First-principles data

When monoclinic Na₂PbPuCl₈ (space group P2/m) is calculated with r2SCAN+rVV10, the J_s is 0.14 T.
When tetragonal MoZn₂Al (space group P4/mmm) is calculated with r2SCAN, the J_s is 0.095 T and the DOS spin polarization at E_F is 38 %.
We ran r2SCAN on tetragonal Fe₄Rh₅Au (space group P4/mmm) and found that its J_s is 1.55 T and its DOS spin polarization at E_F is -62 %.
When KNa2PuBr6 (space group R3) is calculated with r2SCAN+rVV10, the J_s is 0.18 T.